Computed values

Ta solute atom at a CSL interface of Cu(111) and Ti(0001), area per solute 0.66 nm², surface cell ratio 4:3, relative rotation 30°, residual Ti strain -0.6% / -0.6%; r2SCAN (remark: not checked against measurements; an idealized interface, with no sites tried inside the Ti); segregation energy at the preferred site with respect to the substitutional position in bulk Cu (negative = exothermic): -0.41 eV
slab model of the tetragonal ZrO2 (101) surface (P42/nmc, free-standing, 6 cation layers), indexed on a 3.6 × 3.6 × 5.2 Å cell, clean surfaces, 1 Ce substituting for Zr per 45 Å² cell, dopants in the subsurface cation layer; LDA on r2SCAN+rVV10 geometries (remark: not checked against measurements); incorporation energy per Ce dopant from fluorite-structure CeO2, with monoclinic ZrO2 as by-product: 0.260 eV per Ce; doping-induced change in the vacuum level difference (dopant-side surface minus opposite surface): 0.00 eV
zircon-type hafnium(IV) silicate, Fe_Hf, μ_tot(q = +1) = 7 μB, μ_tot(q = 0) = 6 μB, q = 0 in a metastable atomic configuration; HSE06 (remark: from an extrapolated curve; such values missed their lab check); relaxation energy in charge state +1, from the equilibrium geometry of charge state 0: 1.30 eV; Huang–Rhys factor in charge state +1, starting from the geometry of charge state 0: 41
ordered Hf0.5Zr0.5O2 (Pc, No. 7), La_Zr-V_O complex, polar orthorhombic phase, alternating Hf/Zr (001) layers, charge state -1, O site coordinated by 2 Zr (2.04–2.16 Å) and 1 Hf (2.13 Å); r2SCAN (remark: the vacancy's electrons may be shared out unevenly); O Bader charge (one atom, 3.7 Å from the defect center): -1.36 e
Ru(0001) with no preadsorbed species, band of the in-plane vibration of H bonded to three Ru (mixed with the up-and-down vibration of H bonded to three Ru; the higher in wavenumber of 2 such; one mode per cell) at the reacting site after the step BH3 → BH2* + H*, cell area 1.0 nm²; rev-vdW-DF2 (remark: such values missed their lab check in r2SCAN+rVV10; the product may have lower forms); harmonic frequency: 746 cm^-1
Si vacancy near the relaxed Si0.5Ge0.5(001)/SiO2 interface, in the Si0.5Ge0.5, 3.3 Å away from interface 2, site bonded to 2 germanium and 2 silicon atoms; HSE06 (remark: one site in one model); net spin moment of the cell at charge 0: 0.00 Bohr magnetons; shortest Si–Ge separation across the vacancy, charge state 0: 2.54 angstrom
amorphous In-Zn oxide (In:Zn = 1:3), O atom (bonded to 1 In and 3 Zn; 2.67 Å from the defect) at an O vacancy holding one H (charge -1; as H on metal; the missing O was bonded to 1 In and 3 Zn; nearest metals Zn at 1.9 Å, Zn at 2.0 Å, Zn at 2.1 Å, In at 2.2 Å and Zn at 3.1 Å); r2SCAN (remark: not checked against measurements; a learned potential made the glass; it may ionize in a larger cell; metals trap two of the electrons, and in HSE06 such forms are almost never as stable as charge +1; without the cell's charged background, about 0.2 eV higher per unit of positive charge; with the core hole its sign may differ); O 1s BE shift (initial state only) vs. mean O BE of the defect-free film: -0.14 eV; O 1s binding energy shift in the initial-state approximation, relative to the same atom without the defect: -0.15 eV
O vacancy with added Cl near the interface of nitrided SiO2 on the polar faces of 4H-SiC, d = 0.9 Å into nitrided a-SiO2, interface 1 (4H-SiC Si face, (0001)); HISS (remark: one site in one model; not checked against measurements); energy released on binding a free Cl atom, with the defect in charge state +1 both before and after: 4.72 eV; energy released on binding a free Cl atom, with the defect in charge state 0 both before and after: 2.02 eV; energy required to remove the bound Cl as a free atom when the Fermi level lies at the 4H-SiC valence band maximum (VBM): 3.91 eV; energy gain on capture of a neutral Cl atom from vacuum (Fermi level at the centre of the 4H-SiC gap, positive if exothermic): 3.23 eV; Cl binding energy Eb (free-atom reference, positive if bound, EF at the 4H-SiC CBM): 2.03 eV